Calculated properties

gaseous OsMe, name: methylosmium
functional: ωB97X-D3(BJ)
Os Hirshfeld charge: 0.07 e
Hirshfeld (stockholder) charge of the coordinated methyl group: -0.07 e
Hirshfeld spin density on Os: 2.92
integrated Hirshfeld spin density on the methyl group: 0.08

gaseous OsCl⁻, quintet, anion of: osmium monochloride
functional: ωB97X-D3(BJ)
Os Hirshfeld charge: -0.56 e
Cl Hirshfeld charge: -0.44 e
Hirshfeld spin density on Os: 3.78
Hirshfeld spin density on Cl: 0.22

gaseous OsO3F2⁺, doublet, cation of: difluorotrioxoosmium
functional: ωB97X-D3(BJ)
Os Hirshfeld charge: 1.13 e
minimum Hirshfeld atomic charge q(O): -0.01 e
most positive stockholder (Hirshfeld) charge of any O atom: 0.03 e
minimum Hirshfeld atomic charge q(F): -0.09 e
most positive stockholder (Hirshfeld) charge of any F atom: -0.07 e
Hirshfeld spin density on Os: -0.23

gaseous Os(OH)4⁻, quartet, anion of: tetrahydroxoosmium
functional: ωB97X-D3(BJ)
Os Hirshfeld charge: 0.21 e
Hirshfeld q(OH) per ligand: -0.30 e
Hirshfeld spin density on Os: 2.41
Hirshfeld spin per OH ligand: 0.15

gaseous OsCl, name: osmium monochloride
functional: ωB97X-D3(BJ)
Os Hirshfeld charge: 0.12 e
Cl Hirshfeld charge: -0.12 e
Hirshfeld spin density on Os: 2.79
Hirshfeld spin density on Cl: 0.21

gaseous OsH4⁻, doublet, anion of: osmium tetrahydride
functional: ωB97X-D3(BJ)
Os Hirshfeld charge: -0.33 e
minimum Hirshfeld atomic charge q(H): -0.20 e
most positive stockholder (Hirshfeld) charge of any H atom: -0.14 e
Hirshfeld spin density on Os: 0.90
lowest Hirshfeld spin population on a single H atom: 0.01
max. Hirshfeld spin on any one H atom: 0.04

gaseous OsF2, name: osmium difluoride
functional: ωB97X-D3(BJ)
Os Hirshfeld charge: 0.53 e
Hirshfeld partial charge on each fluorine atom: -0.27 e
Hirshfeld spin density on Os: 3.61
Hirshfeld spin population on each F atom: 0.19

gaseous Os(OH)3⁺, triplet, cation of: trihydroxoosmium
functional: ωB97X-D3(BJ)
Os Hirshfeld charge: 0.79 e
Hirshfeld q(OH) per ligand: 0.07 e
Hirshfeld spin density on Os: 1.61
Hirshfeld spin per OH ligand: 0.13

gaseous OsOCl⁻, singlet, anion of: chlorooxoosmium
functional: ωB97X-D3(BJ)
Os Hirshfeld charge: -0.28 e
O Hirshfeld charge: -0.36 e
Cl Hirshfeld charge: -0.35 e

gaseous OsO2F2, name: difluorodioxoosmium
functional: ωB97X-D3(BJ)
Os Hirshfeld charge: 0.82 e
Hirshfeld partial charge on each oxygen atom: -0.21 e
Hirshfeld partial charge on each fluorine atom: -0.20 e